{"compound": "reaction Mo(PhEt)2* → Mo(cyclo[C(CHCH3)CHCHCHCHCH])(PhEt)* + H* on Mo(110) precovered with 4.6 CN per nm²", "system": "1.75 nm² cell, PhEt: ethylbenzene", "method": "RPBE//rev-vdW-DF2", "remark": "any barrier to entering the layer is left out", "energy of the transition state relative to the gas-phase reactant [eV]": 1.80}
{"compound": "α-cristobalite SiO₂(101) surface with 4.9 single silanol groups per nm²", "system": "S atom (in HHfI2S; bonded to H and Hf; accepting an H bond from O) of the adsorbed product of the step O-HfI3* + H2S → O-HfI2(SH)* + HI (earlier: HfI4 binds at O-H and loses I as HI), surface coverage 0.61 nm⁻²", "method": "PBEsol ΔSCF on r²SCAN+rVV10 geometries", "remark": "not checked against measurements; the product may have lower forms", "core-level S 2p3/2 binding-energy shift (relative to S bonded to 2 H in gaseous H2S) [eV]": -2.28}
{"compound": "Rh(CH₃CH(CH₂)CH₃)* → Rh* + CH₃CH(CH₂)CH₃* over the Al/Rh-terminated RhAl (110) surface", "method": "harmonic transition-state theory on RPBE//rev-vdW-DF2", "log10 of the forward rate constant in s⁻¹ (200 °C)": 1.0, "log10 of the forward rate constant in s⁻¹ (300 °C)": 3.0, "log10 of the forward rate constant in s⁻¹ (400 °C)": 4.4, "log10 of the backward rate constant in s⁻¹ (300 °C, per site at unit coverages)": 7.8}
{"compound": "CH₃CH(CH₃)NC* + O* → CH₃CH(CH₂)NC* + OH* step on the (111) surface of Ni", "method": "optB88-vdW//rev-vdW-DF2", "remark": "the same calculation in rev-vdW-DF2 missed its lab check", "activation barrier from the separately adsorbed reactants [eV]": 1.65}